{"formula": "MoTaN2", "sg": "Pmm2", "case": "Pmm2 order with 33% unlike pairs", "xc": "HISS", "remark": "doubtful: it includes the strain energy of another functional's geometry", "energy measured from that of the Pmm2 ordering with an unlike-pair fraction of 17% [meV atom⁻¹]": -1.817}